Calculated properties

ωB97X-D3(BJ) predicts that the gas-phase reaction between OsO4 and H2O yielding the addition product OsO3(OH)2 has a Hirshfeld charge of Os in the first reactant of 0.97 e, a d(H–O) of the reacting bond in the second reactant of 0.96 Å and a H–O Mayer bond order in the second reactant (reacting bond) of 1.00.
ωB97X-D3(BJ) gives the gas-phase reaction between OsO4 and BH3 yielding the addition product OsH(O)3(BH2O) a Hirshfeld charge of Os in the first reactant of 0.97 e, a d(B–H) of the reacting bond in the second reactant of 1.20 Å, a B–H Mayer bond order in the second reactant (reacting bond) of 0.98 and a q_Hirshfeld(B) in reactant 2 of 0.18 e.